Computed values

## In₄Sb₃P (Cm)
HSE results
remark: doubtful: it includes the strain energy of another functional's geometry
alloy formation enthalpy from the P63mc parent compounds InSb and InP: 42.75 meV/atom